Task: estimate the r2SCAN result for NaClF₂ [C2/m, no. 12].
Answer: K_0 28 GPa

Q: What does r2SCAN give for MoCo₂ZnAl₄ [I4/mmm, no. 139]?
A: The K_0 is 168 GPa.

Task: estimate the r2SCAN+rVV10 result for Cs2HgSnTe4 [I-42m].
Answer: K_0 19 GPa

Q: What does r2SCAN give for Ti₂Ga₂Al₃Ge [P4̄m2, no. 115]?
A: The K_0 is 117 GPa.

Q: What does PBE give for V₂C [Pbcn, no. 60]?
A: The K_0 is 244 GPa.

Task: estimate the r2SCAN result for FeRh₂Zn [Fm3̄m, no. 225].
Answer: K_0 210 GPa

Q: What does r2SCAN give for Gd₂Ir₅Be₂Sn [P4/mbm, no. 127]?
A: The K_0 is 187 GPa.

Q: What does r2SCAN give for HfBe₂ [P6/mmm, no. 191] (spin polarization neglected)?
A: The K_0 is 131 GPa.

Task: estimate the PBE result for Li₂CuP [P6₃/mmc, no. 194].
Answer: K_0 61 GPa

In the lab, CaF2 (Fm-3m) shows a bulk modulus of 84.1 GPa (fluorite, 298 K, adiabatic, from single-crystal elastic constants, pulse ultrasonic).
Task: estimate the r2SCAN result for fluorite CaF₂.
Answer: K_0 90 GPa

Q: What does r2SCAN give for TiOsIrGa [F4̄3m, no. 216]?
A: The K_0 is 263 GPa.

Q: What does r2SCAN give for YOsSi [Pnma, no. 62]?
A: The K_0 is 155 GPa.

Q: What does r2SCAN+rVV10 give for CsHgI₃ [P2₁/c, no. 14]?
A: The K_0 is 11 GPa.

Q: What does r2SCAN give for MgPd₂Sb [Fm3̄m, no. 225]?
A: The K_0 is 119 GPa.

Task: estimate the r2SCAN+rVV10 result for AuSiAs [Cc, no. 9].
Answer: K_0 83 GPa

Task: estimate the r2SCAN result for MgAgAu [P3m1, no. 156].
Answer: K_0 94 GPa

Task: estimate the r2SCAN result for anti-K2NiF4-type Ca₄Sb₂O.
Answer: K_0 54 GPa

Q: What does PBE give for Li₂SnS₃ [C2/m, no. 12]?
A: The K_0 is 41 GPa.

Q: What does r2SCAN give for NiIrBe₂ [Fm3̄m, no. 225]?
A: The K_0 is 233 GPa.

Q: What does r2SCAN give for ThPtIn [Pnma, no. 62]?
A: The K_0 is 110 GPa.

Task: estimate the r2SCAN+rVV10 result for Ag2HgSnS4 [I-4].
Answer: K_0 60 GPa

Task: estimate the r2SCAN result for Ti₃InN [Pm3̄m, no. 221].
Answer: K_0 154 GPa

Task: estimate the r2SCAN result for Al4CO4 [I-4].
Answer: K_0 133 GPa

Task: estimate the r2SCAN result for VW₃ [Fm3̄m, no. 225].
Answer: K_0 292 GPa